When BiSbSe2I2 (space group Pmn21) is calculated with PBE+D3, the calculated direct band gap is 1.384 eV. We ran DFT (PBE) on GeSi4C5 (space group P3m1) (on the lattice of HfSi4C5) and found that its calculated direct band gap is 2.973 eV. When rock-salt cesium chloride (space group Fm-3m, No. 225) is calculated with GW (G0W0@PBE), the calculated direct band gap is 7.558 eV. When CsCl (Pm-3m) is measured, the band gap is 8.3 eV. When orthorhombic Ga<sub>4</sub>P<sub>2</sub>AsSb (space group Pmm2, No. 25) is calculated with SCAN, the calculated direct band gap is 0.455 eV. We ran HSE06@PBE on cubic perovskite cesium calcium fluoride (space group Pm-3m, No. 221) (+1% biaxial strain in the (001) plane) and found that its calculated direct band gap is 8.944 eV. We ran r2SCAN+rVV10 on tetragonal SnMgO<sub>2</sub> (space group P4mm, No. 99) and found that its calculated direct band gap is 2.281 eV. When sphene (calcium titanium silicate) (space group C2/c, No. 15) (+4.5% biaxial strain in the (100) plane, other dimensions held) is calculated with DFT-LDA, the calculated direct band gap is 2.847 eV. We ran PBE0@PBE on monoclinic ZrSi<sub>2</sub>N<sub>4</sub> (space group Pm, No. 6) and found that its calculated direct band gap is 4.341 eV. When tetragonal BaPbHf<sub>2</sub>O<sub>6</sub> (space group P4/mmm, No. 123) (-1% biaxial strain in the (001) plane) is calculated with DFT-LDA, the calculated direct band gap is 3.649 eV. When trigonal Mg<sub>4</sub>SeTe<sub>3</sub> (space group P3m1, No. 156) (-1.5% biaxial strain in the (0001) plane, other dimensions held) is calculated with HSE06@PBE, the calculated direct band gap is 2.922 eV. We ran DFT (PBE) on triclinic Zr<sub>7</sub>N<sub>4</sub>O<sub>8</sub> (space group P-1, No. 2) and found that its calculated direct band gap is 2.902 eV. We ran PBE+D3(BJ) on monoclinic SiGe<sub>5</sub>N<sub>8</sub> (space group Pm, No. 6) and found that its calculated direct band gap is 2.590 eV. When CsRbBr8 (space group Pc) is calculated with AM05, the calculated direct band gap is 2.064 eV. When trigonal mercury selenide (space group P3<sub>2</sub>21, No. 154) is calculated with DFT-LDA, the calculated direct band gap is 0.564 eV. Experiment gives HgSe (F-43m) a band gap of 0.0 eV (zero-gap material). When monoclinic CdZnS<sub>2</sub> (space group Cm, No. 8) (+1% uniaxial strain along [001]) is calculated with HSE06@PBE, the calculated direct band gap is 2.504 eV. When Al3B3N4As2 (space group Amm2) (on the lattice of Al3B3N4P2) is calculated with vdW-DF-cx, the calculated direct band gap is 1.107 eV.